compound & space group & case & theory & remark & result \\
\hline
SiH$_3$SiH$_2$ on Mo(110) at an initial Cp coverage of 2.3 nm⁻² & - & 1.75 nm² of surface per periodic cell & r²SCAN+rVV10//rev-vdW-DF2 & the same calculation in rev-vdW-DF2 missed its lab check on clean surfaces; an adsorbate has partly split; an adsorbed state may be short-lived; the clean surface's cell may differ in width & adsorption energy relative to that on the clean surface (positive = destabilized) -1.58 eV \\
baddeleyite-type hafnium oxide & - & O–H complex (O$_{\mathrm{i}}$–H$_{\mathrm{i}}$), total magnetic moment 1 μB for q = -2 and 0 μB for q = -3, metastable configuration at q = -2 & DD-r²SCAN & one charge is never the lowest (negative U); the pair isn't bound at some charges; such values missed their lab check & E$_{em}$ for electron capture at q = -2 (vertical, if radiative) 1.16 eV; vertical absorption energy for exciting an electron from the defect at charge -3 to the conduction band 4.90 eV \\
a single Ru adatom on monolayer h-BN under 1.5% of biaxial tension & - & - & GGA-PBEsol & the same calculation in r2SCAN+rVV10 missed its lab check on metal adatoms & E$_{ad}$, free-atom reference (negative for exothermic adsorption) -1.773 eV \\
the reaction SiCl4* → SiCl3* + Cl* on Si-terminated C54-TiSi2(111) precovered with 13.2 F per nm² & - & 1.36 nm² cell & RPBE//rev-vdW-DF2 & the surface itself rearranges; the layer rearranges into a lower form than its reference; the layer has a lower arrangement that the search missed; the barrier may be too high, as the path starts above the reactants' lowest state; counts from the reactant's rearranged layer; the top may be too high, as its layer is in a higher form than the reactant's; the search may have missed a lower arrangement of the layer; may include a further rebuilding of the surface; the layer is metastable; the reactant is unbound in this method, so this means little & activation barrier relative to the adsorbed reactant 3.76 eV \\
a C dangling bond (backed by three Si) near the interface of SiO2 on the polar faces of 4H-SiC & - & 0.8 Å into the 4H-SiC from interface 2, the C face, (000-1), of 4H-SiC against SiO2, total charge +1, reaction: among the atoms of C-H + H in a bond of the channel, a step that breaks C-H and Si-H and forms C-H and C-Si & r2SCAN meta-GGA & one path at one site in one model; a more direct path may be much lower; the same calculation in HSE06 missed its lab check & TS energy w.r.t. neutral DB + H$_2$(g) + h⁺ at E$_{VBM}$(4H-SiC) -0.65 eV \\
α-cristobalite SiO$_2$(101) surface with 4.9 single silanol groups per nm² & - & band of the bend of OH bonded to Si (the lower in wavenumber of 2 such; one mode per cell) at the reacting site after the step O-H* + SiMe3(NEt2) → O-SiMe2(NEt2)* + CH4, cell covering 1.6 square nanometres & GGA-PBEsol & not checked against measurements; the product may have lower forms; rough, from few k-points & IR intensity per cell summed over both in-plane directions 11 km/mol \\
Si3Ge (P-4m2) with V on 2.08% of the Si sites (7.5×10²⁰ cm⁻³) & - & ordered alloy, periodic array of neutral dopants, site beside 2 Si and 2 Ge, at the undoped r2SCAN lattice, site symmetry mm2, no spin-orbit coupling & HSE06 on r²SCAN geometries & not checked against measurements & calculated undoped band-gap energy E$_{g0}$ 0.908 eV \\
ordered Hf$_{0.5}$Zr$_{0.5}$O$_2$ & Pc, monoclinic & Ta substituting for Hf (TaHf), polar orthorhombic phase, Hf and Zr in alternate (001) planes, charge -2, spin 1/2, about C1 symmetry, nucleus: O with 1 Hf at 2.06 Å, 2 Zr at 2.07 to 2.51 Å and 1 Ta at 2.10 Å, 2.1 Å from the atom with the most spin & HSE06 hybrid DFT & this charge is never the stable one & principal component of A(¹⁷O) with the smallest absolute value 3.48 MHz; ¹⁷O HFC principal value A$_{ii}$ (second largest in magnitude) 5.77 MHz; ¹⁷O A-tensor eigenvalue of largest magnitude -8.99 MHz; core correction A$_{1c}$ to the ¹⁷O Fermi-contact hyperfine coupling 2.02 MHz \\
the reaction Rh(EtCp)(cod)* → Rh(cyclo[C(CHCH3)CHCHCHCH])(cod)* + H* on Rh(211) precovered with 7.9 O per nm² & - & 1.78 nm² cell, cod: 1,5-cyclooctadiene & harmonic transition-state theory on rev-vdW-DF2 & this method missed its lab check on clean surfaces' barriers; the barrier may be too high, as the path starts above the reactants' lowest state; the surface itself rearranges; the layer rearranges into a higher form than its reference, and a lower one may exist; may be too fast, as any rise to the separated fragments isn't counted & log₁₀ of the forward rate constant k$_f$ (s⁻¹) at 200 °C -1.4; log₁₀ of the forward rate constant k$_f$ (s⁻¹) at 300 °C 1.1; log₁₀ of the forward rate constant k$_f$ (s⁻¹) at 400 °C 2.8 \\
Hf$_{0.5}$Zr$_{0.5}$O$_2$ in the polar orthorhombic phase (space group Pca2_1, No. 29) with uncompensated V_O on 3.12% of O sites & - & (001) thin film under -2% biaxial strain, one quasirandom Hf$_{16}$Zr$_{16}$O$_{62}$ supercell & r²SCAN+rVV10 & - & ECN of Hf 6.7; average length of bonds to Hf 2.116 angstrom; ECN of Zr 6.4; average length of bonds to Zr 2.124 angstrom; ECN of O 3.4; average length of bonds to O 2.118 angstrom \\
Si(100)-(2×1):F with F–Si–Si–F dimers & - & surface Si atom (bonded to F and 2 Si, and to F of the adsorbate; 1.5 Å below the adsorbate-free surface's top heavy atom) beside reacted hexafluorobutadiene (split into C4F5 (on Si) and F (on Si)), surface coverage 0.85 nm⁻² & HSE06 ΔSCF on r²SCAN+rVV10 geometries & its lab check passed, but had no case like this; other products may be lower & E$_B$(Si 2p3/2) (adsorbate-free surface E$_{vac}$ = 0, calibrated to one experimental line) 108.00 eV; silicon 2p3/2 core-electron binding energy shift (ΔCEBE) from the same level in the substrate 2.28 eV \\
iridium replacing one silicon atom in the outermost layer of the (0001) surface of Ti$_5$Si$_3$ terminated by silicon and titanium & - & - & r²SCAN+rVV10 on rescaled rev-vdW-DF2 geometries & the same calculation in rev-vdW-DF2 missed its lab check on pure metals; the slab may have a lower magnetic state; reference state: run without spin, though it may be magnetic & seg. energy (ref. like site at depth 5.1 Å, negative favors this site) -0.10 eV \\
pristine monoclinic ZrO$_2$(-111) & - & C atom (in C3H9OSi; bonded to 3 H and Si; one of 3 alike) of reacted SiMe3(OH) (split into C3H9OSi (on Zr) and H (on O)), surface coverage 0.75 nm⁻² & HSE06 ΔSCF on r²SCAN+rVV10 geometries & not checked against measurements; other products may be lower & core-level C 1s binding-energy shift (relative to C bonded to 3 H and Si in gaseous SiMe3(OH)) -0.69 eV \\
zincblende gallium arsenide & - & vacancy–C complex (VGa–CAs), spin magnetic moments of 2 and 1 μB in charge states -2 and -3, respectively & HSE06 hybrid DFT & the pair isn't bound at some charges & (3−/2−) CTL above the VBM 0.67 eV; (3−/2−) CTL below the CBM 0.68 eV \\
amorphous In-Ga-Zn oxide (In:Ga:Zn = 3:1:1) & - & O atom (bonded to 1 In and 3 Zn; 3.25 Å from the defect) at an O vacancy holding one H (charge +1; as H on metal; the missing O was bonded to 2 In and 2 Zn; nearest metals Zn at 1.9 Å, Zn at 1.9 Å, In at 2.1 Å, In at 2.5 Å and Zn at 3.7 Å) & HSE06 on r²SCAN geometries & such values missed their lab check; a learned potential made the glass & C_Q(¹⁷O) -1.21 MHz \\
the reaction Cu(hfac)(vtms)(g) + 3 Al(CH3)3(g) → CuAl2(s) + Al(hfac)(CH3)2(g) + vtms(g) + 7/8 CH3CCH(g) + 35/8 CH4(g) & - & hfac: hexafluoroacetylacetonate, vtms: vinyltrimethylsilane, SiC5H12 & CCSD(T) with measured sublimation enthalpies and rev-vdW-DF2's formation energy of the solid & - & enthalpy of reaction at 298 K -2.50 eV \\
amorphous In-Ga-Zn oxide (In:Ga:Zn = 2:3:1) & - & O atom (bonded to 1 In and 2 Ga; 3.96 Å from the defect) at an O vacancy holding one H (charge -1; as H on metal; the missing O was bonded to 2 In and 2 Ga; nearest metals In at 1.6 Å, In at 2.1 Å, Ga at 2.2 Å, Ga at 2.3 Å and Zn at 3.4 Å) & LAK on r²SCAN geometries & such values missed their lab check; a learned potential made the glass; metals trap two of the electrons, and in HSE06 such forms are almost never as stable as charge +1 & C_Q(¹⁷O) 4.58 MHz \\
•GeO_3 dangling-bond defect in the near-interface region of a nitrided GeO$_2$/Ge(001) stack & - & 5.1 Å into the amorphous GeO2 from interface 1, total charge 0, reaction: Ge• + HF → Ge-F + H & HSE06 hybrid DFT & one path at one site in one model; the released atom ends up bonded, not free; an end point may not be fully relaxed; more than one step, with one saddle converged; not checked against measurements & transition-state energy relative to the isolated neutral dangling bond and gas-phase HF 1.53 eV \\
short-circuited Pt(111)/wurtzite Al$_{0.67}$Sc$_{0.33}$N(0001)/Pt(111) capacitor & - & 8 cation planes thick, ordered alloy with zigzag chains of the rarer cation, fcc Pt strained to fit the film, abrupt single-domain model, with Ti in place of the metal of the electrode's first plane at its top interface & LDA on r²SCAN+rVV10 geometries & not checked against measurements; an electrode reconstructed & difference in average electron barrier height of the two interfaces (polarization up minus down) -0.18 eV; areal energy difference ΔE/A (polarised up minus polarised down) 2.89 J/m2 \\
gaseous Si(OH)(OEt)2 & - & name: diethoxo(hydroxo)silicon & CCSD(T)//ωB97X-D3(BJ) & not checked against measurements & ionization energy without geometry relaxation 7.59 eV; AIE 6.03 eV; EA_v 0.53 eV; adiabatic electron affinity (AEA) 1.47 eV; first VDE of the corresponding monoanion 2.47 eV \\
antipolar ZrO$_2$ (orthorhombic, Pbca, No. 61) with site occupancies of 6.25% La (cation) and 3.12% H (anion) & - & relaxed lattice parameters and positions (zero stress), one Zr$_{30}$La$_2$O$_{62}$H$_2$ SQS, no configurational averaging & r²SCAN+rVV10 & - & ECN of La 7.0; average length of bonds to La 2.370 angstrom; ECN of Zr 6.8; average length of bonds to Zr 2.149 angstrom; ECN of O 3.4; average length of bonds to O 2.154 angstrom \\
ordered Ga$_{0.75}$Al$_{0.25}$P & P-43m, cubic & K substituting for Ga (KGa), ordered phase of the alloy & HSE06 hybrid DFT & - & zero-phonon transition energy for hole capture by the q = -2 defect 1.17 eV; structural relaxation energy after a defect of charge -2 captures a hole 0.17 eV; ⟨ħω⟩ (h⁺ capture, initial q = -2) 33 meV; lower-bound Huang-Rhys factor for capture of a hole by the defect with charge -2 5.3; classical hole capture barrier from the configuration coordinate diagram (initial charge -2) 1.46 eV; PL peak position for radiative hole capture by the -2 charge state 1.00 eV \\
excess bromine atom in a-Ta$_2$N & - & in one cell, at the highest saddle of the easiest endless path, with nearby atoms Ta 2.53, Ta 2.59, Ta 2.61, Ta 2.64, Ta 2.72, Ta 2.78, Ta 2.84 Å away, without zero-point energy & r2SCAN meta-GGA & not checked against measurements; a cell of the glass isn't fully settled; the settled glass's own saddles weren't calculated, which makes the barrier unsure; a most stable site has a host atom moved to another place, and a lower one may have been missed; for H in metallic glasses such barriers are mostly above the measured ones; a learned potential made the glass & energy barrier to diffusion E$_{diff}$ 3.66 eV \\
bare Ir(111) substrate & - & ordered monolayer of the carboxylic acid C9H18O2 (R-COOH → RCOO* + ½ H2, R = octyl), packing density 5.24 molecules/nm², 1 per supercell & optB88-vdW on rev-vdW-DF2 geometries & not checked against measurements; a thicker slab probably binds a little more strongly & ΔE$_{rxn}$ per molecule (vs uncoated surface + gas, negative if favourable) -1.67 eV \\
alpha-gallium nitride & - & Nb substituting for Ga (NbGa), charge state +1, 1 unpaired electron, free-carrier scattering neglected, defect concentration 1 × 10²⁰ cm⁻³ & r²SCAN + T-matrix and Boltzmann transport & this method missed its lab check on dopants that give free carriers; leaves out scattering by the defect's spin or reorientation & mean inverse phonon lifetime at 1 THz from the defect mass difference alone 0.0052 ns⁻¹; mean inverse phonon lifetime at 1.5 THz from the defect mass difference alone 0.028 ns⁻¹; mean inverse phonon lifetime at 2 THz from the defect mass difference alone 0.10 ns⁻¹; mean inverse phonon lifetime at 3 THz from the defect mass difference alone 0.76 ns⁻¹; mean inverse phonon lifetime at 4 THz from the defect mass difference alone 5.9 ns⁻¹; mean inverse phonon lifetime at 6 THz from the defect mass difference alone 9.2 ns⁻¹ \\
isolated Cu adatom on Al(111) under 3% biaxial compressive strain & - & - & transition-state theory on r²SCAN+rVV10 & not checked against measurements; only a scale, as the barrier is under 3 kT & hopping rate per path in the easiest direction at 25 °C 4.1e+11 s⁻¹; hopping rate per path in the easiest direction at 100 °C 5.8e+11 s⁻¹; hopping rate per path in the easiest direction at 250 °C 8.5e+11 s⁻¹; hopping rate per path in the easiest direction at 400 °C 1.1e+12 s⁻¹ \\
beta-silicon nitride & - & Ti–P complex (TiSi–PSi), charge 0, spin 1/2, about C1 symmetry, nucleus: Ti with 4 N at 1.91 to 1.98 Å, part of the defect and with the most spin & r²SCAN on HSE06 geometries & - & site spin magnetisation (Voronoi-cell integration) 0.787 electrons \\
O vacancy with 2 N in place of 2 O beside it near the interface of Al2O3 on Al0.25Ga0.75N(0001) & - & 0.8 Å inside the a-Al$_2$O$_3$ layer, measured from interface 1 with the Ga-face (0001) of Al$_{0.25}$Ga$_{0.75}$N & HSE06 hybrid DFT & one site in one model; this method missed its lab check & a$_{iso}$ (69Ga, atom with the most spin, q = -1) 2751.2 MHz \\
gaseous WF6(NHMe2) & - & name: (dimethylamine)hexafluorotungsten & G0W0@ωB97X-D3(BJ)//ωB97X-D3(BJ) & not checked against measurements & binding energy of occupied level 7 counted down from the HOMO, degenerate levels counted once 14.5 eV; binding energy of occupied level 8 counted down from the HOMO, degenerate levels counted once 14.9 eV; binding energy of occupied level 9 counted down from the HOMO, degenerate levels counted once 15.2 eV; binding energy of occupied level 10 counted down from the HOMO, degenerate levels counted once 15.2 eV; binding energy of occupied level 11 counted down from the HOMO, degenerate levels counted once 15.6 eV; binding energy of occupied level 12 counted down from the HOMO, degenerate levels counted once 15.8 eV \\
bulk CuCl & F-43m & etch reaction CuCl(s) + iPrOH(g) → Cu(OiPr)(g) + HCl(g) & rev-vdW-DF2//r²SCAN+rVV10 & only r2SCAN+rVV10 has a lab check's verdict & overall reaction energy, normalized per atom removed 3.36 eV \\
CoSi$_2$(111)/bilayer graphene coincidence interface with Si-terminated CoSi$_2$, Ru on a Si site & - & area per solute 1.10 nm², commensurate at 3:7 surface cells, twist angle of 10.9°, in-plane strains of 0.1% and 0.1% in the graphene & rev-vdW-DF2 & the same calculation in r2SCAN missed its lab check; an idealized interface, with no sites tried inside the graphene & solute-induced change in the work of separation per solute atom in the Rice-Wang model, solute on the CoSi$_2$ side after fracture (negative = embrittling) -0.05 eV \\
amorphous InGaZnO$_4$ quenched at 3 K/ps & - & O atom (bonded to 1 In and 2 Ga at 1.83 to 2.13 Å), quenched structure 6, no defects & r2SCAN meta-GGA & such values missed their lab check; a learned potential made the glass & C_Q(¹⁷O) 4.79 MHz; EFG asymmetry parameter η 0.83 \\